Simulation summary

Compound  Symmetry  Functional  net magnetic moment μ [μ_B/atom]
Nb4NiB5  Cmcm, no. 63  PBE  0.00
TlMgPS4  I222, no. 23  r²SCAN+rVV10  0.00